First-principles data

According to r²SCAN, InAl₂P₂As (I-4m2, no. 119) (under biaxial strain of -4.5% in the (110) plane, other dimensions fixed) has an energy relative to the unstrained cell of 56.22 meV/atom and a mean in-plane stress, positive in tension of -9.579 GPa. According to GFN1-xTB (tight binding), Ga₄Al₂As₅P (Cm, no. 8) has an energy of mixing from Ga2AlP3 and Ga2AlAs3 in the Cmc21 structure of -11.12 meV/atom. At the SevenNet-l3i5+D3(BJ) (machine-learned potential) level, AuAsS₂ (Pm, no. 6) (remark: doubtful: it relaxed to a cell whose proportions differ from the given one's by over 8%) shows a volume of 21.3 Å³/atom. According to r²SCAN, NaTbO₂ (I4₁/amd, no. 141) (under biaxial strain of +1% in the (001) plane, other dimensions fixed) has a magnetic moment of 1.50 μB/atom.